When the gas-phase protolysis NbI5 + CH3CH(CH3)OH → Nb(CH3CH(CH3)O)I4 + HI is calculated with transition-state theory with Eckart tunneling on ωB97M-V//ωB97X-D3(BJ) (remark: this method missed its lab check on rates), the log10 of the per-collision reaction probability at 100 °C in the high-pressure limit is -5.7, the log10 of the per-collision reaction probability at 200 °C in the high-pressure limit is -5.9, the log10 of the per-collision reaction probability at 300 °C in the high-pressure limit is -6.0 and the log10 of the per-collision reaction probability at 400 °C in the high-pressure limit is -6.0.
When one F atom on free-standing graphene with a six-atom hole (one ring) whose 6 rim atoms each carry one F (where it lands) is calculated with r²SCAN+rVV10, the highest harmonic wavenumber of the guest with the sheet frozen is 634 cm-1, the harmonic vib. freq. of the guest (2nd highest, frozen host) is 316 cm-1 and the harmonic frequency of the adsorbate's 3rd highest mode (substrate held fixed) is 309 cm-1.
When Al(iPr-amd)I2* -> AlI2* + iPr-amd* on the Al-terminated (10-11) surface of Ni2Al3 (iPr-amd: N,N'-diisopropylacetamidinate) is calculated with harmonic transition-state theory on rev-vdW-DF2 (remark: this method missed its lab check on barriers; the barrier may be far too high, as the path may not begin at the reactant's lowest pose; only an estimate, as no saddle converged), the 200 °C forward rate constant, log10(k/s⁻¹) is 3.6, the 300 °C forward rate constant, log10(k/s⁻¹) is 5.5, the 400 °C forward rate constant, log10(k/s⁻¹) is 6.8, the log10 kb (s⁻¹ per site, unit coverages) at 300 °C is 1.0 and the log10 of the reactive sticking probability at 300 °C is 0.0.
We ran rev-vdW-DF2 on a 4-atom Pd nanocluster on the (101) face of α-cristobalite SiO2 carrying 2.4 Me3SiO groups/nm² and 2.4 OH groups/nm² (not reacted with the substrate) (remark: the same calculation in r2SCAN+rVV10 missed its lab check; may include a change of the surface itself; an atom lies within the surface; the flat form isn't level) and found that its energy of the heaped or upright form relative to the flat-lying form is -0.38 eV.